Simulation summary

AgCu<sub>3</sub>Ni<sub>2</sub>Sn<sub>2</sub> (space group Pmm2, no. 25), [100] axis strained uniaxially by +1.5% by vdW-DF-C09 → density of states within about 0.2 eV of the Fermi level 0.455 states/eV per atom
LaCoAl4 (space group Pmma) by PBE → magnetic moment 0.00 μB per atom
In4SeS3 (space group P1), -1.5% biaxial strain in the (001) plane by r²SCAN+D4 → hole mass (harmonic mean over directions) 0.360 m_e
ordered W<sub>0.5</sub>Mo<sub>0.5</sub>Te<sub>2</sub>, freestanding sheet, isotropic in-plane strain of +1.6% by GLLB-SC → electron effective mass 0.35 electron masses
Zr<sub>2</sub>TiSSe<sub>5</sub> (space group Cm, no. 8) by r²SCAN+D3(BJ) → lattice constant a 13.76 Å, lattice constant b 3.691 Å, lattice constant c 8.790 Å, density 5.082 g/cm³, mean distance to the nearest neighbour 2.576 Å, β of the conventional cell 105.8 °
TaSiC<sub>2</sub> (space group P6<sub>3</sub>mc, no. 186), [1-100] axis strained uniaxially by +3% by PBEsol → density of states within about 0.2 eV of the Fermi level 0.358 states/eV per atom
NbCrSe<sub>2</sub> (space group P-6m2, no. 187), under biaxial strain of +2% in the (10-10) plane by PBEsol (remark: not the ground state) → spin polarisation near the Fermi level 36.80 %, mean in-plane stress, positive in tension 4.239 GPa
BaPbHfZrO<sub>6</sub> (space group Pmmm, no. 47) by PBEsol (remark: doubtful) → electron effective mass 0.64 electron masses